Calculated properties

YCoPdGe2 (I-4m2)
functional: DFT (r2SCAN)
computed band gap: 0.0 eV

C7H7NO2S (P2_1/c, no. 14)
functional: hybrid DFT (HSE06)
computed band gap: 2.8 eV

O8P2W (Pnma, no. 62)
functional: hybrid DFT (HSE06)
computed band gap: 3.5 eV

As2PdSn (C2/m, no. 12)
functional: hybrid DFT (HSE06)
computed band gap: 0.0 eV

U (Cmcm, no. 63)
functional: DFT (r2SCAN)
computed band gap: 0.0 eV
experimental value: band gap 0 eV (orthorhombic, a metal, no gap)

Ba3GeS5 (Pnma, no. 62)
functional: hybrid DFT (HSE06)
computed band gap: 3.2 eV
experimental value: band gap 3.0 eV (orthorhombic, single crystal)

CrLaMnO6 (P-31c, no. 163)
functional: hybrid DFT (HSE06)
computed band gap: 2.0 eV

LiO3PuRb (P2_1/m, no. 11)
functional: hybrid DFT (HSE06)
computed band gap: 2.7 eV

V5Ge3 (P63/mcm)
functional: DFT (r2SCAN)
computed band gap: 0.0 eV
experimental value: V5Ge3 (I4/mcm): band gap 0 eV (metallic, no gap)

CaCoCH (P4/nmm, no. 129)
functional: hybrid DFT (HSE06)
computed band gap: 0.0 eV

AgAl2Ga3 (C2/m, no. 12)
functional: DFT (r2SCAN)
computed band gap: 0.0 eV

PSnTe3 (Pc, no. 7)
functional: r2SCAN+rVV10
computed band gap: 0.8 eV

C7H12O4 (C2, no. 5)
functional: hybrid DFT (HSE06)
computed band gap: 5.9 eV

F6InNi (P-1, no. 2)
functional: r2SCAN+U
computed band gap: 1.0 eV

CrRb4S4 (P4_2/nmc, no. 137)
functional: r2SCAN+rVV10
computed band gap: 1.2 eV

Nb2TaTe8V (R3m, no. 160)
functional: hybrid DFT (HSE06)
computed band gap: 0.0 eV